Calculated properties

tetragonal In2Pd9Mn (P4/mmm, no. 123) was studied in r²SCAN, where its stiffness coefficient c11 equals 194 GPa, its stiffness coefficient c12 equals 142 GPa, its stiffness coefficient c13 equals 147 GPa, its stiffness coefficient c33 equals 192 GPa, its stiffness coefficient c44 equals 74.0 GPa and its stiffness coefficient c66 equals 69.7 GPa. Mn2FePt (I-4m2) was studied in r²SCAN, where its stiffness coefficient c11 equals 208 GPa, its stiffness coefficient c12 equals 130 GPa, its stiffness coefficient c13 equals 91.1 GPa, its stiffness coefficient c33 equals 216 GPa, its stiffness coefficient c44 equals 102 GPa and its stiffness coefficient c66 equals 117 GPa. tetragonal Cu2BiLaO2S2 (P4mm, no. 99) was studied in r²SCAN, where its stiffness coefficient c11 equals 172 GPa, its stiffness coefficient c12 equals 56.1 GPa, its stiffness coefficient c13 equals 60.9 GPa, its stiffness coefficient c33 equals 111 GPa, its stiffness coefficient c44 equals 26.8 GPa and its stiffness coefficient c66 equals 44.6 GPa. Ta2RhCu (P4mm) was studied in r²SCAN, where its stiffness coefficient c11 equals 254 GPa, its stiffness coefficient c12 equals 233 GPa, its stiffness coefficient c13 equals 191 GPa, its stiffness coefficient c33 equals 295 GPa, its stiffness coefficient c44 equals 114 GPa and its stiffness coefficient c66 equals 112 GPa. Within r²SCAN, orthorhombic Cu6PtPd5 (Cmmm, no. 65) is found to have a stiffness coefficient c44 of 98.3 GPa, a stiffness coefficient c55 of 98.9 GPa and a stiffness coefficient c66 of 16.3 GPa. triclinic Co2NaAs3O10 (P-1, no. 2) was studied in r²SCAN+U, where its stiffness coefficient c44 equals 33.1 GPa, its stiffness coefficient c55 equals 38.7 GPa, its stiffness coefficient c66 equals 31.1 GPa, its stiffness coefficient c14 equals -1.5 GPa, its stiffness coefficient c15 equals 8.0 GPa and its stiffness coefficient c16 equals 4.0 GPa. Within r²SCAN+rVV10, tetragonal PdCs2I2Br4 (I4/mmm, no. 139) is found to have a stiffness coefficient c11 of 25.7 GPa, a stiffness coefficient c12 of 20.7 GPa, a stiffness coefficient c13 of 5.7 GPa, a stiffness coefficient c33 of 50.9 GPa, a stiffness coefficient c44 of 5.6 GPa and a stiffness coefficient c66 of 18.8 GPa. Within r²SCAN+rVV10, monoclinic C2H6MgO6 (P21/c, no. 14) is found to have a stiffness coefficient c46 of -3.3 GPa. Within r²SCAN, SrAgVO4 (P21/m) (remark: elastically unstable) is found to have a stiffness coefficient c11 of 96.8 GPa, a stiffness coefficient c12 of 30.2 GPa, a stiffness coefficient c13 of 80.4 GPa, a stiffness coefficient c22 of 56.5 GPa, a stiffness coefficient c23 of 44.0 GPa and a stiffness coefficient c33 of 163 GPa. TiW (Pmma) was studied in r²SCAN, where its stiffness coefficient c44 equals 50.3 GPa, its stiffness coefficient c55 equals 53.1 GPa and its stiffness coefficient c66 equals 81.0 GPa. Within r²SCAN+rVV10, orthorhombic VAgCs2S4 (Fddd, no. 70) is found to have a stiffness coefficient c44 of 2.6 GPa, a stiffness coefficient c55 of 2.8 GPa and a stiffness coefficient c66 of 13.5 GPa. Within r²SCAN, orthorhombic ZnPtRhSr2 (Imm2, no. 44) is found to have a stiffness coefficient c11 of 121 GPa, a stiffness coefficient c12 of 38.3 GPa, a stiffness coefficient c13 of 67.2 GPa, a stiffness coefficient c22 of 105 GPa, a stiffness coefficient c23 of 40.8 GPa and a stiffness coefficient c33 of 120 GPa. HfZrPdAg (P4mm) was studied in r²SCAN, where its stiffness coefficient c11 equals 189 GPa, its stiffness coefficient c12 equals 104 GPa, its stiffness coefficient c13 equals 107 GPa, its stiffness coefficient c33 equals 161 GPa, its stiffness coefficient c44 equals 80.8 GPa and its stiffness coefficient c66 equals 72.8 GPa. tetragonal Zn2PtMg (I4/mmm, no. 139) was studied in r²SCAN, where its stiffness coefficient c11 equals 158 GPa, its stiffness coefficient c12 equals 124 GPa, its stiffness coefficient c13 equals 93.6 GPa, its stiffness coefficient c33 equals 185 GPa, its stiffness coefficient c44 equals 83.7 GPa and its stiffness coefficient c66 equals 80.9 GPa. monoclinic In3Y2LaTe6 (C2/m, no. 12) was studied in r²SCAN+rVV10, where its stiffness coefficient c11 equals 58.5 GPa, its stiffness coefficient c12 equals 15.2 GPa, its stiffness coefficient c13 equals 23.2 GPa, its stiffness coefficient c22 equals 58.2 GPa, its stiffness coefficient c23 equals 22.9 GPa and its stiffness coefficient c33 equals 54.2 GPa. monoclinic NbMnCa2O6 (P21/c, no. 14) was studied in r²SCAN+U, where its stiffness coefficient c11 equals 266 GPa, its stiffness coefficient c12 equals 125 GPa, its stiffness coefficient c13 equals 91.1 GPa, its stiffness coefficient c22 equals 274 GPa, its stiffness coefficient c23 equals 93.8 GPa and its stiffness coefficient c33 equals 357 GPa.